First-principles data

bare α-Al2O3 (0001) substrate, surface O atom (bonded to 2 Al, and to C of the adsorbate; 0.1 Å above the adsorbate-free surface's top heavy atom) beside intact adsorbed hexafluorobutadiene, θ = 0.73 nm⁻² | r²SCAN+rVV10 | O-Al bond length (min) 1.88 Å | d_max(O–Al) 1.98 Å | length of the O-C bond to the adsorbed species 1.41 Å